Simulation summary

LiBr(110) (Fm3̄m)/Cu₃TaS₄(110) (P4̄3m) junction, fit 2 by r²SCAN+rVV10 => work of separation per unit area 0.645 J m⁻², shortest film–substrate distance 2.32 Å, interfacial dipole -0.267 eV
AlGaN₂(100) (Pmc2₁) [wurtzite (11-20)] covered by GaP(110) (F4̄3m), fit 2 by r²SCAN+rVV10 with HSE06 band edges => VBM of the film relative to the substrate 1.86 eV, CBM of the film relative to the substrate -0.312 eV
InTe(100) (Fm3̄m)/AlN(101̄0) (P6₃mc) junction by r²SCAN+rVV10 => shortest film–substrate distance 2.22 Å, interfacial dipole 0.229 eV
ScCl₃(0001) (R3̄) covered by SnS₂(0001) (P3̄m1) by r²SCAN+rVV10 with HSE06 band edges => VBM of the film relative to the substrate 1.61 eV, CBM of the film relative to the substrate -1.26 eV
RbHoSe₂(101̄1) (R3̄m)/Si(100) (Fd3̄m) junction by r²SCAN+rVV10 => work of separation per unit area 0.912 J m⁻², shortest film–substrate distance 2.30 Å, interfacial dipole -1.93 eV
ErZrIr₆ in P4/mmm, (112) face by r²SCAN => E_vac − E_F 4.39 eV
CuSn₂As₃ in Cc by r²SCAN+rVV10 => computed band gap 0.00 eV
PtTa/a-Al₂O₃ by r²SCAN (remark: a learned potential made the glass) => vacuum work function of the electrode cleaved from the insulator 4.35 eV, work per unit area to separate the interface without relaxation 2.45 J m⁻²
SrS(100) (Fm3̄m) covered by PbS(100) (Fm3̄m) by r²SCAN+rVV10 with HSE06 band edges => VBM of the film relative to the substrate 1.74 eV, CBM of the film relative to the substrate -1.23 eV
CuTe(001) (Pmmn)/TaO₂(101) (P4₂/mnm) junction, fit 3 by r²SCAN+rVV10 => work of separation per unit area 0.762 J m⁻², shortest film–substrate distance 2.84 Å, contact potential V_c 1.29 eV
Hf₂Si(001) (I4/mcm)/CaO(100) (Fm3̄m) junction by r²SCAN+rVV10 => shortest film–substrate distance 2.19 Å, interfacial dipole 3.80 eV
AgMg(110) deposited on Nb-terminated Nb₂AlC(0001) by r²SCAN+rVV10 => interface separation energy 3.31 J m⁻², W_adh (upper limit 2 × metal surface energy) 2.18 J m⁻², contact angle 0 degrees, interfacial distance 2.46 Å